Computed values

With r2SCAN+rVV10, we obtain for chalcopyrite CuBS$_2$(103) grown on hexagonal BaAgSb(0001) an interfacial work of separation of 1.26 J m⁻², a shortest distance across the interface of 2.55 Å and an interfacial dipole energy of 2.84 eV.

With r2SCAN+rVV10, we obtain for orthorhombic GeS(100) grown on rhombohedral YI$_3$(0001) an interfacial work of separation of 0.24 J m⁻², a shortest distance across the interface of 3.74 Å and an interfacial dipole energy of 0.10 eV.

With r2SCAN+rVV10, we obtain for Ni(111) on ZrO2(111) (baddeleyite structure) (remark: this method failed a lab check: a work of adhesion's change between two substrates) an interfacial work of separation of 1.39 J m⁻², a W$_{ad}$ (capped at 2γ_metal) of 1.39 J m⁻² and a wetting angle of 116 °. Experiment gives Ni on ZrO2 a work of adhesion of 0.9 J/m² (liquid metal).

With r2SCAN+rVV10 with HSE06 band edges, we obtain for Ag(001) bonded to La$_2$SiO$_5$($\bar{1}$01) (X1 oxyorthosilicate structure) an E$_c$ − E$_F$ at the interface of 2.61 eV.

Calculations on the interface between In and GaSb(110) with r2SCAN with HSE06 band edges (remark: this method failed a lab check: a barrier's change between two contacts on one III–V crystal; this method failed a lab check: a barrier's change between two nitrides or other such compounds on Si or Ge) yield an E$_c$ − E$_F$ at the interface of 0.49 eV and an E$_F$ − E$_v$ at the interface of 0.04 eV. Experimentally, In on GaSb has a Schottky barrier for electrons of 0.6 eV (300 K, n-type, highest reported value).

Calculations on Fm-3m TiC(100) on P-3m1 HfS2(0001) with r2SCAN+rVV10 yield a shortest distance across the interface of 2.81 Å and an interfacial dipole energy of -0.59 eV.

Calculations on hexagonal Pt$_2$Si$_3$(10$\bar{1}$0) grown on chalcopyrite AgAlTe$_2$(103) with r2SCAN+rVV10 yield a shortest distance across the interface of 2.41 Å and an interfacial dipole energy of -0.07 eV.

Calculations on cubic SrSe(100) on rhombohedral RbTmO$_2$(0001) with r2SCAN+rVV10 with HSE06 band edges (remark: 4f levels left out) yield a valence band offset E$_v$(SrSe) − E$_v$(RbTmO$_2$) of -2.39 eV and a conduction band offset E$_c$(SrSe) − E$_c$(RbTmO$_2$) of -4.56 eV.

With r2SCAN+rVV10 with dielectric-dependent hybrid r2SCAN band edges, we obtain for zinc-blende BeTe(110) on tetragonal CuGaSe$_2$(110) (remark: this method missed its lab check) a conduction band offset E$_c$(BeTe) − E$_c$(CuGaSe$_2$) of 1.40 eV.

With r2SCAN+rVV10, we obtain for C2/m TaAs2(10-1) on P63/mmc Ru2B3(10-12) an interfacial work of separation of 2.29 J m⁻², a shortest distance across the interface of 2.03 Å and a contact potential difference of 0.07 eV.

With r2SCAN+rVV10, we obtain for I4/mmm Gd2BiO2(103) on P212121 BaGeO3(001) a shortest distance across the interface of 2.35 Å and an interfacial dipole energy of 2.68 eV.

With HSE, we obtain for TiGe$_2$(010)/Ge(001) interface with Sb substituted for Ge (1.24 × 10¹⁴ atoms per square centimeter) (remark: the contact is strongly strained; an idealized interface; the same calculation in r2SCAN failed its lab check) an energy with respect to the main interfacial site when replacing Ge in the germanium interior of 1.15 eV, an E(Ge site, 3rd atomic layer of Ge) − E(main interface site) of 0.40 eV, a relative energy when substituting for Ge in the first Ge atomic layer (main interface site = 0) of 0.00 eV, an energy difference ΔE (Ge site in the 2nd TiGe$_2$ atomic plane minus main interfacial site) of 0.02 eV and a site energy when replacing germanium in the interior of TiGe$_2$, with the main interface site taken as zero of 0.38 eV.